AgBe2AlTe4 in I-42m, #121, temperature: 900, carriers: electrons, doping: 19 by phonons at Γ and the response to a field (r2SCAN+rVV10) → static permittivity, as AMSET was given it 9.2, polar phonon's effective energy 45 meV
MgCd2Se3 in Cmc21, temperature: 600, bands: hse06, carriers: electrons, doping: 19 by phonons at Γ and the response to a field (r2SCAN+rVV10) → static permittivity, as AMSET was given it 8.4, polar phonon's effective energy 27 meV
AgZn2GaS4 in I-42m, #121 by phonons at Γ and the response to a field (r2SCAN) → static permittivity, as AMSET was given it 8.8, polar phonon's effective energy 40 meV
SnNb2O6 in C2/c by phonons at Γ and the response to a field (r2SCAN) → static permittivity, as AMSET was given it 105.2, polar phonon's effective energy 62 meV
Cd2ZnTe3 in Cc, #9, temperature: 900, bands: hse06, carriers: holes, doping: 19 by phonons at Γ and the response to a field (r2SCAN+rVV10) → static permittivity, as AMSET was given it 10.5, polar phonon's effective energy 22 meV
CuGa3P2Se2 in P-4m2, #115, temperature: 600, bands: hse06, carriers: holes, doping: 19 by phonons at Γ and the response to a field (r2SCAN) → static permittivity, as AMSET was given it 11.6, polar phonon's effective energy 37 meV
Ba3Sc2O6 in I4/mmm by phonons at Γ and the response to a field (r2SCAN) → static permittivity, as AMSET was given it 18.5, polar phonon's effective energy 52 meV
CsGaSe3 in P21/c, #14 by phonons at Γ and the response to a field (r2SCAN+rVV10) → static permittivity, as AMSET was given it 8.1, polar phonon's effective energy 11 meV